Computed values

* amorphous In-Ga oxide (In:Ga = 2:1), O atom (bonded to 5 In; to 4 In without the defect; 3.93 Å from the defect) at interstitial H (charge +1; as a hydroxyl; nearest metals In at 2.5 Å, In at 2.6 Å, Ga at 2.6 Å, In at 3.0 Å and In at 3.3 Å): DFT (r2SCAN) (remark: such values missed their lab check; a learned potential made the glass) quadrupole coupling C_Q of ¹⁷O 2.96 MHz, field-gradient asymmetry η 0.26
* amorphous ternary oxide containing gallium and zinc in a mole ratio of 1 to 5, O atom (bonded to 4 Zn; 3.09 Å from the defect) at an O vacancy holding one H (charge +1; as H on metal; the missing O was bonded to 4 Zn; nearest metals Zn at 1.8 Å, Zn at 1.9 Å, Zn at 2.6 Å, Zn at 2.7 Å and Zn at 3.1 Å): DFT (r2SCAN) (remark: such values missed their lab check; a learned potential made the glass) quadrupole coupling C_Q of ¹⁷O -2.69 MHz, field-gradient asymmetry η 0.52
* amorphous ternary oxide containing indium and zinc in a mole ratio of 5 to 1, O atom (bonded to 3 In; 3.75 Å from the defect) at interstitial H (charge -1; as a hydroxyl; nearest metals Zn at 2.2 Å, In at 2.4 Å, In at 2.5 Å, In at 2.7 Å and In at 3.1 Å): DFT (r2SCAN) (remark: such values missed their lab check; a learned potential made the glass; the structure isn't a minimum in HSE06; it may ionize in a larger cell; metals trap two of the electrons, and in HSE06 such forms are almost never as stable as charge +1; includes a lasting rearrangement of the glass) quadrupole coupling C_Q of ¹⁷O 5.70 MHz, field-gradient asymmetry η 0.18
* amorphous InGaZnO_x (In/Ga/Zn molar ratio 1/4/1), O atom (bonded to 3 Ga; 3.43 Å from the defect) at an O vacancy (charge 0; the missing O was bonded to 2 Ga and 1 Zn; nearest metals Ga at 1.5 Å, Ga at 1.6 Å, Zn at 2.7 Å, Ga at 3.0 Å and Ga at 3.5 Å): LAK on r2SCAN geometries (remark: such values missed their lab check; a learned potential made the glass) quadrupole coupling C_Q of ¹⁷O 5.76 MHz
* amorphous ternary oxide containing gallium and zinc in a mole ratio of 5 to 1, O atom (bonded to 3 Ga; 2.94 Å from the defect) at an O vacancy holding two H (charge 0; as two H on metals; the missing O was bonded to 3 Ga; nearest metals Ga at 1.7 Å, Ga at 1.9 Å, Ga at 2.3 Å, Ga at 3.3 Å and Ga at 3.4 Å): LAK on r2SCAN geometries (remark: such values missed their lab check; a learned potential made the glass) quadrupole coupling C_Q of ¹⁷O 5.85 MHz
* In₂O₃ in the amorphous state, O atom (bonded to 3 In; to 4 In without the defect; 3.56 Å from the defect) at interstitial H (charge -1; as a hydroxyl; nearest metals In at 2.5 Å, In at 2.6 Å, In at 2.8 Å, In at 2.9 Å and In at 3.3 Å): DFT (r2SCAN) (remark: such values missed their lab check; a learned potential made the glass; it may ionize in a larger cell; metals trap two of the electrons, and in HSE06 such forms are almost never as stable as charge +1) quadrupole coupling C_Q of ¹⁷O 3.58 MHz, field-gradient asymmetry η 0.22
* amorphous InGaZnO_x (In/Ga/Zn molar ratio 3/2/1), O atom (bonded to 3 In and 1 Ga at 1.92 to 2.40 Å), defect-free, melt-quenched sample 6: r2SCAN with semicore states (remark: such values missed their lab check; a learned potential made the glass) quadrupole coupling C_Q of ¹⁷O 3.22 MHz
* amorphous ternary oxide containing gallium and zinc in a mole ratio of 2 to 1, O atom (bonded to 2 Ga and 1 Zn; 2.49 Å from the defect) at interstitial H (charge -1; as H on metal; nearest metals Ga at 1.6 Å, Zn at 2.1 Å, Zn at 2.8 Å, Ga at 2.9 Å and Zn at 3.5 Å): LAK on r2SCAN geometries (remark: such values missed their lab check; a learned potential made the glass; usually not the lowest form at this charge; includes a lasting rearrangement of the glass) quadrupole coupling C_Q of ¹⁷O 4.96 MHz